Relaxed structures from a DFT study of Mg on Hf's site next to Ti on Hf's site in HfO2 (Pca21)

They can include metastable forms and reference structures, such as a clean host or a free molecule. Learned potentials proposed many of the starting structures, and made any amorphous part.

A periodic cell (Hf46MgO96Ti, charge -2), relaxed in HSE06:
144
Lattice="-5.245 -10.0681 5.0615 -5.245 5.0341 -10.1229 5.245 -5.0341 -10.1229" pbc="T T T"
Hf -0.177 -1.115 -17.755
O -1.416 -4.845 -16.445
O -1.402 0.201 -16.439
O -0.704 -2.165 -15.91
Hf -2.471 -6.219 -15.187
Hf 0.165 -3.849 -15.176
Hf -2.445 -1.182 -15.177
O -3.766 -5.153 -13.973
O -1.176 -4.85 -13.904
O -3.828 -0.181 -13.91
O -1.209 0.185 -13.91
O -1.923 -7.21 -13.371
O 0.698 -2.857 -13.37
O -4.536 -2.843 -13.365
O -1.92 -2.181 -13.376
O -4.561 -7.705 -13.162
Hf -2.806 -3.883 -12.66
Hf -2.806 -8.874 -12.624
Ti -5.481 -6.311 -12.561
Hf -0.172 -6.211 -12.645
Hf 2.459 -3.866 -12.629
Hf -0.17 -1.176 -12.643
Hf -2.8 1.184 -12.634
O 3.742 -4.955 -11.459
O -4.047 -10.252 -11.369
O -1.419 -9.875 -11.383
O -4.096 -5.271 -11.444
O 1.159 -5.205 -11.379
O -1.445 -4.861 -11.379
O -4.039 -0.199 -11.378
O -1.419 0.176 -11.385
O -5.936 -7.177 -10.85
O -3.302 -7.938 -10.758
O -0.715 -7.215 -10.836
O -3.34 -2.891 -10.832
O 1.902 -2.87 -10.815
O -5.954 -2.184 -10.844
O -0.722 -2.179 -10.843
O -3.315 2.152 -10.814
Hf -2.454 -11.241 -10.112
Hf -5.076 -8.891 -10.107
Hf 0.172 -8.902 -10.104
Hf -2.465 -6.221 -10.115
Hf 2.799 -6.185 -10.113
Hf -5.097 -3.899 -10.145
Hf 0.155 -3.86 -10.11
Hf -2.465 -1.189 -10.12
Hf -5.073 1.178 -10.106
O -3.845 -5.227 -8.874
O 1.383 -5.229 -8.853
O 3.996 -4.815 -8.863
O -1.212 0.184 -8.865
O -3.84 -10.255 -8.85
O -1.212 -9.889 -8.83
O -6.457 -4.86 -8.84
O -1.226 -4.849 -8.848
O -3.829 -0.189 -8.846
O -6.444 0.182 -8.849
O -1.933 -12.249 -8.326
O -4.548 -7.898 -8.291
O 0.704 -7.886 -8.314
O -7.158 -7.217 -8.317
O -1.922 -7.201 -8.289
O 3.337 -7.205 -8.308
O -4.537 -2.867 -8.318
O 0.72 -2.856 -8.312
O -7.158 -2.178 -8.304
O -1.91 -2.179 -8.318
O -4.536 2.199 -8.319
Hf -2.793 -8.902 -7.574
Hf 2.452 -8.888 -7.583
Hf -5.429 -6.209 -7.571
Hf -0.17 -6.21 -7.574
Hf -2.801 -3.861 -7.596
Hf 2.47 -3.878 -7.602
Hf -5.416 -1.189 -7.581
Hf -0.163 -1.17 -7.6
Hf -2.799 1.188 -7.587
Hf -0.191 -11.293 -7.524
Hf -8.086 -3.851 -7.524
O -4.037 -10.254 -6.324
O 1.199 -10.235 -6.343
O -1.422 -9.853 -6.278
O -9.225 -5.283 -6.34
O -4.023 -5.221 -6.333
O 1.221 -5.211 -6.322
O -6.636 -4.829 -6.309
O -1.405 -4.837 -6.321
O -4.036 -0.177 -6.322
O -1.409 0.189 -6.34
O -0.749 -12.255 -5.809
O -3.336 -7.884 -5.779
O 1.91 -7.881 -5.788
O -5.969 -7.2 -5.774
O -0.696 -7.201 -5.767
O -3.322 -2.857 -5.792
O 1.931 -2.864 -5.761
O -8.576 -2.826 -5.795
O -5.926 -2.166 -5.771
O -0.694 -2.168 -5.795
O -3.325 2.174 -5.776
Hf -5.074 -8.888 -5.058
Hf -2.438 -6.209 -5.058
Hf -5.072 -3.859 -5.057
Hf -2.441 -1.172 -5.053
Mg 0.196 -13.845 -4.959
Hf -2.381 -11.288 -5.02
Hf 0.176 -8.921 -5.022
Hf -7.747 -6.159 -5.049
Hf 0.182 -3.842 -5.042
O -3.822 -10.247 -3.796
O -3.825 -5.218 -3.797
O -9.083 -5.148 -3.753
O -1.204 -4.859 -3.79
O -6.455 -4.841 -3.789
O -3.817 -0.189 -3.786
O -1.202 0.194 -3.816
O -1.14 -9.954 -3.727
O -4.54 -7.896 -3.252
O -1.908 -7.233 -3.268
O -4.54 -2.861 -3.253
O -1.905 -2.197 -3.284
O -1.904 -12.206 -3.155
O -7.172 -7.195 -3.235
O 0.705 -2.855 -3.232
Hf -2.77 -8.919 -2.527
Hf -5.42 -6.212 -2.532
Hf -0.174 -6.212 -2.52
Hf -2.79 -3.849 -2.518
Hf -0.166 -1.134 -2.482
O -4.036 -10.258 -1.271
O -4.045 -5.221 -1.266
O -1.423 -4.86 -1.257
O -1.434 -9.878 -1.232
O -3.33 -7.89 -0.741
O -5.956 -7.201 -0.727
O -3.34 -2.85 -0.73
O -0.711 -2.199 -0.711
Hf -2.465 -11.228 0.016
Hf -5.073 -8.89 -0.007
Hf -2.457 -6.221 0.02
O -3.844 -10.236 1.255
O -3.814 -5.2 1.257
O -4.535 -7.875 1.773

A periodic cell (Hf46MgO96Ti, charge -3, net moment 1 μB), relaxed in HSE06:
144
Lattice="-5.245 -10.0681 5.0615 -5.245 5.0341 -10.1229 5.245 -5.0341 -10.1229" pbc="T T T"
Hf -0.171 -1.125 -17.76
O -1.405 -4.845 -16.448
O -1.403 0.199 -16.449
O -0.708 -2.164 -15.899
Hf -2.486 -6.226 -15.201
Hf 0.163 -3.852 -15.181
Hf -2.444 -1.177 -15.187
Mg -5.043 -8.82 -15.059
O -3.845 -5.226 -13.92
O -1.219 -4.838 -13.91
O -3.831 -0.189 -13.914
O -1.214 0.189 -13.918
O -1.925 -7.201 -13.359
O -4.544 -2.87 -13.365
O 0.679 -2.868 -13.369
O -1.929 -2.166 -13.366
O -4.532 -7.888 -13.228
Hf -2.827 -8.898 -12.655
Hf -2.801 -3.866 -12.656
Hf -0.167 -1.175 -12.655
Hf -5.417 -6.226 -12.636
Hf -0.185 -6.219 -12.644
Hf 2.461 -3.872 -12.644
Hf -2.801 1.181 -12.641
O 3.74 -4.958 -11.464
O -4.039 -10.259 -11.369
O -1.406 -9.882 -11.386
O -4.034 -5.225 -11.381
O 1.159 -5.212 -11.379
O -1.43 -4.847 -11.379
O -4.033 -0.198 -11.384
O -1.408 0.185 -11.393
O -3.306 -7.92 -10.777
O -5.945 -7.186 -10.796
O -0.704 -7.21 -10.821
O -3.323 -2.865 -10.837
O 1.9 -2.868 -10.839
O -5.936 -2.178 -10.84
O -0.709 -2.168 -10.845
O -3.311 2.145 -10.819
Hf -2.424 -11.247 -10.093
Hf -5.068 -8.89 -10.115
Hf 0.168 -8.934 -10.082
Hf -2.445 -6.222 -10.108
Hf 2.797 -6.195 -10.117
Hf -5.085 -3.869 -10.113
Hf 0.162 -3.858 -10.12
Hf -2.45 -1.173 -10.12
Hf -5.07 1.173 -10.105
O -3.832 -5.223 -8.854
O 1.386 -5.226 -8.858
O -6.451 -4.859 -8.857
O 3.991 -4.837 -8.871
O -1.204 0.187 -8.868
O -3.845 -10.269 -8.849
O -1.221 -9.901 -8.832
O -1.219 -4.845 -8.849
O -3.814 -0.192 -8.847
O -6.416 0.171 -8.848
O -1.926 -12.297 -8.36
O -4.541 -7.906 -8.29
O 0.699 -7.878 -8.296
O -7.171 -7.206 -8.296
O -1.92 -7.197 -8.284
O 3.335 -7.219 -8.311
O -4.529 -2.865 -8.312
O 0.708 -2.862 -8.31
O -7.144 -2.175 -8.303
O -1.908 -2.177 -8.321
O -4.545 2.17 -8.303
Hf -2.766 -8.922 -7.593
Hf 2.445 -8.91 -7.586
Hf -5.423 -6.207 -7.584
Hf -0.166 -6.206 -7.579
Hf -2.788 -3.861 -7.59
Hf 2.475 -3.873 -7.618
Hf -5.409 -1.18 -7.578
Hf -0.16 -1.163 -7.593
Hf -2.792 1.194 -7.582
Hf -8.123 -3.817 -7.528
Ti -0.283 -11.349 -7.419
O -4.029 -10.257 -6.331
O 1.218 -10.259 -6.34
O -1.418 -9.834 -6.287
O -9.23 -5.285 -6.345
O -4.019 -5.225 -6.332
O 1.225 -5.214 -6.325
O -6.628 -4.824 -6.33
O -1.404 -4.837 -6.319
O -4.033 -0.185 -6.32
O -1.416 0.176 -6.342
O -0.743 -12.225 -5.784
O -3.323 -7.892 -5.775
O 1.911 -7.89 -5.769
O -5.955 -7.198 -5.783
O -0.692 -7.192 -5.764
O -8.555 -2.858 -5.766
O -3.327 -2.859 -5.796
O 1.928 -2.861 -5.766
O -5.934 -2.158 -5.766
O -0.699 -2.178 -5.797
O -3.331 2.169 -5.775
Hf -2.414 -11.263 -5.064
Hf -5.069 -8.882 -5.068
Hf 0.17 -8.928 -5.087
Hf -7.741 -6.163 -5.077
Hf -2.443 -6.211 -5.056
Hf -5.079 -3.861 -5.068
Hf -2.442 -1.173 -5.055
Hf 0.182 -3.846 -5.046
O -3.842 -10.252 -3.797
O -1.213 -9.875 -3.784
O -9.075 -5.25 -3.76
O -3.833 -5.213 -3.807
O -1.202 -4.86 -3.793
O -6.466 -4.839 -3.806
O -3.834 -0.196 -3.792
O -1.206 0.168 -3.822
O -4.535 -7.886 -3.267
O -7.162 -7.21 -3.261
O -4.547 -2.862 -3.259
O -1.909 -2.205 -3.285
O -1.937 -12.215 -3.215
O -1.921 -7.206 -3.245
O 0.704 -2.861 -3.237
Hf -2.796 -8.902 -2.533
Hf -5.432 -6.202 -2.544
Hf -0.172 -6.222 -2.524
Hf -2.8 -3.851 -2.516
Hf -0.166 -1.138 -2.484
O -4.035 -10.246 -1.263
O -1.419 -9.87 -1.253
O -4.047 -5.232 -1.282
O -1.419 -4.858 -1.259
O -5.962 -7.219 -0.768
O -3.321 -7.887 -0.739
O -3.343 -2.849 -0.745
O -0.706 -2.204 -0.711
Hf -2.461 -11.227 0.02
Hf -5.069 -8.853 0.039
Hf -2.461 -6.21 0.025
O -3.751 -5.127 1.204
O -3.844 -10.242 1.261
O -4.537 -7.854 1.775

A periodic cell (Hf46MgO96Ti, charge -2), relaxed in DD-r2SCAN (21.2% exact exchange):
144
Lattice="-5.2256 -10.0338 5.043 -5.2256 5.0169 -10.086 5.2256 -5.0169 -10.086" pbc="T T T"
Hf -0.175 -1.109 -17.692
O -1.405 -4.826 -16.385
O -1.389 0.206 -16.382
O -0.696 -2.151 -15.841
Hf -2.469 -6.201 -15.13
Hf 0.162 -3.839 -15.121
Hf -2.436 -1.175 -15.123
O -3.782 -5.164 -13.905
O -1.19 -4.827 -13.856
O -3.822 -0.188 -13.861
O -1.213 0.189 -13.862
O -1.921 -7.179 -13.31
O 0.688 -2.857 -13.31
O -4.526 -2.844 -13.305
O -1.92 -2.168 -13.315
O -4.55 -7.696 -13.109
Hf -2.797 -8.848 -12.583
Hf -0.173 -6.187 -12.601
Hf -2.798 -3.874 -12.614
Hf 2.452 -3.855 -12.585
Hf -0.168 -1.171 -12.599
Hf -2.788 1.178 -12.591
Ti -5.443 -6.274 -12.531
O -4.069 -5.26 -11.396
O 3.741 -4.928 -11.415
O -4.024 -10.222 -11.331
O -1.406 -9.836 -11.344
O 1.165 -5.195 -11.339
O -1.431 -4.839 -11.339
O -4.015 -0.205 -11.339
O -1.404 0.181 -11.346
O -0.705 -7.181 -10.785
O -5.904 -7.143 -10.802
O -3.321 -2.889 -10.783
O 1.902 -2.868 -10.766
O -5.925 -2.168 -10.792
O -0.711 -2.164 -10.792
O -3.296 2.136 -10.764
O -3.282 -7.918 -10.71
Hf -2.446 -11.2 -10.078
Hf -5.06 -8.858 -10.074
Hf 0.171 -8.872 -10.069
Hf -2.457 -6.198 -10.079
Hf 2.79 -6.16 -10.077
Hf -5.078 -3.885 -10.106
Hf 0.155 -3.85 -10.076
Hf -2.456 -1.182 -10.085
Hf -5.056 1.171 -10.072
O -3.834 -10.226 -8.82
O -1.216 -9.85 -8.802
O -3.838 -5.215 -8.84
O 1.373 -5.216 -8.822
O -6.442 -4.836 -8.81
O -1.228 -4.826 -8.817
O 3.976 -4.793 -8.833
O -3.824 -0.196 -8.816
O -6.43 0.188 -8.817
O -1.217 0.189 -8.835
O -1.932 -12.199 -8.286
O -4.537 -7.879 -8.251
O 0.696 -7.868 -8.27
O -7.136 -7.186 -8.279
O 3.317 -7.172 -8.266
O -4.527 -2.865 -8.275
O 0.712 -2.853 -8.271
O -7.138 -2.164 -8.263
O -1.91 -2.164 -8.277
O -4.525 2.183 -8.278
O -1.921 -7.169 -8.248
Hf -2.782 -8.875 -7.551
Hf 2.444 -8.86 -7.555
Hf -2.789 -3.85 -7.568
Hf 2.465 -3.861 -7.577
Hf -5.398 -1.182 -7.553
Hf -0.162 -1.164 -7.574
Hf -2.789 1.181 -7.562
Hf -0.188 -11.252 -7.501
Hf -5.408 -6.186 -7.546
Hf -0.168 -6.186 -7.548
Hf -8.056 -3.843 -7.5
O -4.012 -10.227 -6.303
O 1.203 -10.207 -6.316
O -1.408 -9.814 -6.262
O -9.182 -5.274 -6.322
O -4 -5.21 -6.309
O 1.225 -5.2 -6.301
O -6.603 -4.808 -6.289
O -1.392 -4.815 -6.299
O -4.014 -0.183 -6.3
O -1.396 0.194 -6.32
O -0.739 -12.207 -5.78
O 1.91 -7.865 -5.751
O -3.305 -2.855 -5.76
O -8.54 -2.829 -5.763
O -0.686 -2.154 -5.764
O -3.317 -7.866 -5.747
O -5.94 -7.169 -5.743
O -0.687 -7.169 -5.735
O 1.93 -2.861 -5.73
O -5.902 -2.151 -5.737
O -3.308 2.159 -5.744
Hf -2.375 -11.247 -5.006
Hf -5.055 -8.861 -5.042
Hf 0.172 -8.891 -5.007
Hf -2.431 -6.186 -5.04
Hf -7.718 -6.139 -5.032
Hf -5.055 -3.848 -5.038
Hf 0.181 -3.832 -5.026
Hf -2.434 -1.165 -5.037
Mg 0.19 -13.803 -4.946
O -3.818 -10.219 -3.785
O -3.818 -5.206 -3.783
O -6.439 -4.82 -3.777
O -1.208 -4.836 -3.777
O -3.814 -0.195 -3.774
O -1.208 0.2 -3.804
O -1.15 -9.907 -3.722
O -9.057 -5.139 -3.745
O -1.904 -2.181 -3.261
O -4.529 -7.877 -3.23
O -7.151 -7.164 -3.212
O -1.907 -7.2 -3.244
O -4.529 -2.858 -3.228
O 0.697 -2.855 -3.209
O -1.898 -12.153 -3.135
Hf -2.76 -8.892 -2.522
Hf -5.399 -6.188 -2.523
Hf -0.172 -6.189 -2.512
Hf -2.779 -3.837 -2.509
Hf -0.164 -1.129 -2.477
O -4.012 -10.23 -1.27
O -4.021 -5.209 -1.26
O -1.409 -4.838 -1.254
O -1.415 -9.839 -1.236
O -3.311 -7.872 -0.729
O -5.928 -7.17 -0.714
O -3.32 -2.848 -0.715
O -0.702 -2.185 -0.699
Hf -2.451 -11.189 0.008
Hf -5.053 -8.863 -0.009
Hf -2.45 -6.198 0.02
O -3.837 -10.21 1.246
O -3.81 -5.191 1.256
O -4.523 -7.856 1.774

A periodic cell (Hf46MgO96Ti, charge -3, net moment 1 μB), relaxed in DD-r2SCAN (21.2% exact exchange):
144
Lattice="-5.2256 -10.0338 5.043 -5.2256 5.0169 -10.086 5.2256 -5.0169 -10.086" pbc="T T T"
Hf -0.171 -1.119 -17.695
O -1.392 -4.823 -16.387
O -1.39 0.205 -16.39
O -0.699 -2.149 -15.828
Hf -2.478 -6.206 -15.144
Hf 0.162 -3.841 -15.125
Hf -2.436 -1.17 -15.131
Mg -5.03 -8.791 -15.008
O -3.839 -5.214 -13.867
O -1.222 -4.817 -13.859
O -3.826 -0.195 -13.863
O -1.218 0.195 -13.868
O -1.924 -7.17 -13.297
O -4.533 -2.867 -13.303
O 0.672 -2.865 -13.307
O -1.928 -2.152 -13.305
O -4.525 -7.871 -13.169
Hf -2.817 -8.871 -12.611
Hf -5.396 -6.202 -12.591
Hf -0.183 -6.194 -12.598
Hf -2.79 -3.855 -12.609
Hf 2.456 -3.857 -12.597
Hf -0.166 -1.169 -12.609
Hf -2.791 1.176 -12.594
O 3.739 -4.93 -11.417
O -1.395 0.19 -11.351
O -4.016 -10.231 -11.33
O -1.394 -9.842 -11.347
O -4.011 -5.213 -11.339
O 1.165 -5.2 -11.338
O -1.417 -4.825 -11.338
O -4.012 -0.203 -11.343
O -0.696 -7.177 -10.769
O -3.307 -2.862 -10.784
O 1.899 -2.864 -10.787
O -5.911 -2.162 -10.786
O -0.701 -2.154 -10.793
O -3.294 2.13 -10.766
O -3.288 -7.9 -10.727
O -5.917 -7.154 -10.745
Hf -2.417 -11.205 -10.058
Hf -5.05 -8.862 -10.079
Hf -2.438 -6.199 -10.072
Hf 2.787 -6.17 -10.08
Hf -5.068 -3.857 -10.075
Hf 0.161 -3.847 -10.083
Hf -2.443 -1.167 -10.083
Hf -5.054 1.167 -10.069
Hf 0.166 -8.903 -10.046
O -3.84 -10.239 -8.82
O -1.228 -9.856 -8.805
O -3.828 -5.211 -8.822
O 1.374 -5.213 -8.825
O -6.439 -4.833 -8.823
O -1.223 -4.822 -8.817
O 3.97 -4.814 -8.839
O -3.811 -0.198 -8.815
O -6.406 0.178 -8.816
O -1.209 0.193 -8.836
O -1.924 -12.242 -8.317
O 0.69 -7.86 -8.253
O -7.151 -7.173 -8.254
O 3.315 -7.186 -8.268
O -4.52 -2.862 -8.268
O 0.698 -2.86 -8.267
O -7.124 -2.16 -8.26
O -1.908 -2.161 -8.277
O -4.535 2.156 -8.26
O -4.532 -7.885 -8.248
O -1.921 -7.163 -8.241
Hf -2.757 -8.892 -7.567
Hf 2.435 -8.883 -7.557
Hf -5.404 -6.183 -7.557
Hf -0.165 -6.182 -7.551
Hf 2.466 -3.86 -7.589
Hf -2.778 -3.849 -7.562
Hf -5.391 -1.173 -7.55
Hf -0.16 -1.157 -7.566
Hf -2.782 1.188 -7.555
Hf -8.091 -3.81 -7.502
Ti -0.267 -11.301 -7.401
O -4.005 -10.228 -6.309
O 1.223 -10.228 -6.311
O -1.404 -9.795 -6.269
O -9.187 -5.275 -6.326
O -3.997 -5.213 -6.308
O 1.227 -5.202 -6.302
O -6.595 -4.803 -6.307
O -1.391 -4.814 -6.296
O -4.01 -0.19 -6.297
O -1.403 0.182 -6.319
O -0.73 -12.173 -5.753
O -3.309 -2.857 -5.761
O -0.691 -2.162 -5.763
O -3.305 -7.872 -5.742
O 1.911 -7.87 -5.735
O -5.928 -7.167 -5.75
O -0.683 -7.159 -5.73
O -8.519 -2.859 -5.733
O 1.926 -2.858 -5.733
O -5.906 -2.143 -5.732
O -3.313 2.154 -5.743
Hf 0.168 -8.898 -5.067
Hf -7.713 -6.142 -5.058
Hf -2.403 -11.222 -5.048
Hf -5.051 -8.855 -5.05
Hf -2.435 -6.188 -5.037
Hf -5.061 -3.849 -5.049
Hf 0.18 -3.835 -5.027
Hf -2.434 -1.166 -5.037
O -3.836 -10.223 -3.786
O -1.216 -9.835 -3.772
O -9.05 -5.235 -3.752
O -3.827 -5.201 -3.792
O -6.45 -4.818 -3.793
O -1.206 -4.836 -3.778
O -3.827 -0.199 -3.778
O -1.21 0.176 -3.807
O -1.908 -2.189 -3.26
O -1.937 -12.164 -3.191
O -4.524 -7.867 -3.244
O -7.142 -7.178 -3.236
O -1.92 -7.175 -3.223
O -4.536 -2.859 -3.234
O 0.695 -2.859 -3.212
Hf -2.786 -8.874 -2.526
Hf -5.41 -6.179 -2.534
Hf -0.173 -6.198 -2.513
Hf -2.788 -3.84 -2.505
Hf -0.166 -1.132 -2.476
O -4.012 -10.218 -1.261
O -4.024 -5.22 -1.274
O -1.408 -4.837 -1.253
O -1.406 -9.831 -1.25
O -5.935 -7.187 -0.755
O -3.304 -7.868 -0.728
O -3.325 -2.848 -0.727
O -0.699 -2.19 -0.698
Hf -2.453 -11.186 0.019
Hf -5.052 -8.827 0.034
Hf -2.458 -6.188 0.027
O -3.758 -5.127 1.211
O -3.84 -10.215 1.254
O -4.521 -7.835 1.772

A periodic cell (Hf46MgO96Ti, charge -2), relaxed in r2SCAN:
144
Lattice="-5.2462 -10.0603 5.0588 -5.2462 5.0301 -10.1176 5.2462 -5.0301 -10.1176" pbc="T T T"
Hf -0.176 -1.113 -17.75
O -1.416 -4.838 -16.434
O -1.399 0.208 -16.432
O -0.698 -2.158 -15.89
Hf -2.479 -6.219 -15.179
Hf 0.162 -3.849 -15.171
Hf -2.445 -1.178 -15.172
O -3.799 -5.184 -13.942
O -1.193 -4.837 -13.897
O -3.833 -0.19 -13.902
O -1.213 0.192 -13.904
O -1.931 -7.198 -13.352
O 0.688 -2.864 -13.351
O -1.93 -2.173 -13.355
O -4.546 -2.852 -13.345
O -4.565 -7.725 -13.156
Hf -2.809 -3.883 -12.655
Hf -2.807 -8.873 -12.624
Ti -5.459 -6.283 -12.58
Hf -0.175 -6.204 -12.643
Hf 2.46 -3.867 -12.627
Hf -0.17 -1.174 -12.641
Hf -2.8 1.181 -12.633
O -4.045 -10.251 -11.365
O -1.415 -9.86 -11.377
O -4.085 -5.272 -11.426
O 1.165 -5.211 -11.373
O 3.752 -4.939 -11.448
O -1.44 -4.849 -11.373
O -4.035 -0.206 -11.373
O -1.414 0.184 -11.38
O -5.927 -7.162 -10.832
O -0.705 -7.202 -10.818
O -3.332 -2.894 -10.816
O 1.911 -2.877 -10.8
O -5.946 -2.174 -10.824
O -0.712 -2.169 -10.825
O -3.307 2.143 -10.797
O -3.294 -7.936 -10.744
Hf -2.455 -11.23 -10.111
Hf -5.079 -8.88 -10.109
Hf 0.172 -8.897 -10.101
Hf -2.465 -6.214 -10.112
Hf 2.8 -6.178 -10.111
Hf -5.097 -3.894 -10.139
Hf 0.156 -3.86 -10.11
Hf -2.465 -1.185 -10.119
Hf -5.075 1.174 -10.105
O -3.848 -5.23 -8.865
O 3.997 -4.805 -8.86
O -1.218 0.192 -8.861
O -3.845 -10.255 -8.846
O -1.216 -9.875 -8.826
O 1.383 -5.232 -8.848
O -6.463 -4.846 -8.836
O -1.228 -4.837 -8.843
O -3.834 -0.198 -8.841
O -6.45 0.191 -8.842
O -1.942 -12.232 -8.311
O -4.556 -7.898 -8.276
O 0.697 -7.888 -8.295
O -7.167 -7.203 -8.303
O -1.929 -7.189 -8.272
O 3.328 -7.192 -8.291
O -4.546 -2.872 -8.299
O 0.713 -2.861 -8.297
O -7.168 -2.171 -8.289
O -1.919 -2.171 -8.302
O -4.545 2.189 -8.303
Hf -2.794 -8.898 -7.577
Hf 2.453 -8.883 -7.58
Hf -5.429 -6.202 -7.572
Hf -0.169 -6.202 -7.574
Hf -2.801 -3.86 -7.594
Hf 2.474 -3.872 -7.604
Hf -5.419 -1.185 -7.578
Hf -0.163 -1.167 -7.601
Hf -2.801 1.185 -7.587
Hf -0.19 -11.283 -7.525
Hf -8.087 -3.853 -7.528
O -4.033 -10.256 -6.321
O 1.202 -10.235 -6.332
O -1.418 -9.836 -6.279
O -9.225 -5.286 -6.338
O -4.021 -5.225 -6.327
O 1.226 -5.215 -6.319
O -6.634 -4.819 -6.307
O -1.402 -4.825 -6.316
O -4.035 -0.185 -6.317
O -1.406 0.196 -6.337
O -0.74 -12.239 -5.798
O -3.328 -7.886 -5.765
O 1.92 -7.886 -5.766
O -5.962 -7.189 -5.76
O -0.688 -7.188 -5.752
O -3.317 -2.861 -5.777
O -8.573 -2.835 -5.784
O -5.924 -2.158 -5.754
O -0.687 -2.16 -5.781
O -3.32 2.165 -5.762
O 1.939 -2.868 -5.748
Hf -5.075 -8.885 -5.061
Hf -7.747 -6.155 -5.051
Hf -2.44 -6.202 -5.058
Hf -5.074 -3.858 -5.056
Hf -2.443 -1.169 -5.054
Mg 0.194 -13.843 -4.964
Hf -2.384 -11.278 -5.026
Hf 0.172 -8.913 -5.026
Hf 0.183 -3.841 -5.044
O -3.83 -10.248 -3.796
O -9.088 -5.157 -3.756
O -3.829 -5.221 -3.792
O -6.46 -4.831 -3.787
O -1.208 -4.847 -3.787
O -3.826 -0.198 -3.784
O -1.208 0.202 -3.814
O -1.154 -9.929 -3.734
O -1.917 -7.219 -3.253
O -1.914 -2.187 -3.27
O -1.908 -12.189 -3.152
O -4.549 -7.896 -3.24
O -7.181 -7.184 -3.222
O -4.55 -2.865 -3.237
O 0.697 -2.861 -3.219
Hf -2.772 -8.915 -2.533
Hf -5.421 -6.206 -2.533
Hf -0.173 -6.206 -2.522
Hf -2.79 -3.847 -2.519
Hf -0.164 -1.131 -2.487
O -4.031 -10.259 -1.272
O -4.042 -5.225 -1.262
O -1.419 -4.849 -1.256
O -1.423 -9.859 -1.239
O -3.322 -7.891 -0.731
O -5.95 -7.191 -0.715
O -3.331 -2.856 -0.716
O -0.703 -2.191 -0.7
Hf -2.458 -11.218 0.005
Hf -5.073 -8.887 -0.012
Hf -2.459 -6.214 0.017
O -3.847 -10.239 1.251
O -3.819 -5.205 1.263
O -4.544 -7.877 1.781
